First-principles data

## Ag2 Cl8 Na1 Rh1 (space group #2)
r2SCAN+rVV10 results
E_f: -0.94 eV per atom

## Cu1 P4 Si3 (space group #42)
r²SCAN results
E_f: -0.18 eV per atom

## Pt1 Ru1 Ta2 (space group #12)
r²SCAN results
E_f: -0.49 eV per atom

## Nb5Si2P (space group I4/mcm)
r²SCAN results
E_f: -0.77 eV per atom

## Mg3 Pd12 Sn1 (space group #123)
r²SCAN results
E_f: -0.47 eV per atom

## Ce1 F6 Rb1 Tl1 (space group #102)
r²SCAN results
E_f: -3.31 eV per atom

## Co5 Ir1 W2 (space group #38)
r²SCAN results
E_f: 0.01 eV per atom

## Fe8 Y3 Zr1 (space group #160)
r²SCAN results
E_f: -0.02 eV per atom

## Ge2 La1 Ru1 Si1 (space group #107)
r²SCAN results
E_f: -0.66 eV per atom

## Au1 Ba1 Ga2 (space group #166)
r²SCAN results
E_f: -0.55 eV per atom

## Cs3Pr(PO4)2 (space group P-3m1)
r²SCAN results
E_f: -2.74 eV per atom

## Bi2 O4 Pd1 (space group #61)
r²SCAN results
E_f: -1.09 eV per atom

## Cl6 Ru1 Tl1 (space group #166)
r2SCAN+rVV10 results
E_f: -0.87 eV per atom

## Ag2 Ca3 Sr2 (space group #12)
r²SCAN results
E_f: -0.17 eV per atom

## Si4 Y3 Zn2 (space group #12)
r²SCAN results
E_f: -0.73 eV per atom

## Na2CuSi4O10 (space group P-1)
r2SCAN+U results
E_f: -2.68 eV per atom

## Ni5Zn6 (space group Immm)
r²SCAN results
E_f: -0.21 eV per atom

## Au1 Ca3 Si2 (space group #14)
r²SCAN results
E_f: -0.61 eV per atom

## Cl6 Cu1 Na1 Zr1 (space group #163)
r2SCAN+rVV10 results
E_f: -1.80 eV per atom

## ScCo4B (space group P6/mmm)
r²SCAN results
E_f: -0.22 eV per atom

## C₁₀H₁₀Cl₅FeN₂ (space group #40)
r2SCAN+rVV10 results
E_f: -0.33 eV per atom

## P2 Pd8 Si1 (space group #12)
r²SCAN results
E_f: -0.51 eV per atom

## Cl2 Co2 O3 Po1 (space group #11)
r2SCAN+U+rVV10 results
E_f: -1.15 eV per atom

## Ac1 H6 Pd4 (space group #1)
r²SCAN results
E_f: -0.35 eV per atom